Calculated properties

[HSE] monoclinic hafnium oxide (space group P21/c), tungsten dopant on a hafnium site neighboring a carbon dopant on an oxygen site, charge +1, spin 1/2, on the O site with 4 Hf at a mean 2.20 Å, about C1 symmetry, nucleus: Hf with 6 O at 2.03 to 2.23 Å and 1 C at 2.44 Å, 2.44 Å from the atom with the most spin (remark: hardly checked against measurements for such a metal; this charge is never the stable one; the isotropic part lacks core polarization): A_iso(¹⁷⁷Hf) = 39.8 MHz, dipolar ¹⁷⁷Hf hyperfine coupling constant T (A∥ = a_iso + 2T) = 8.11 MHz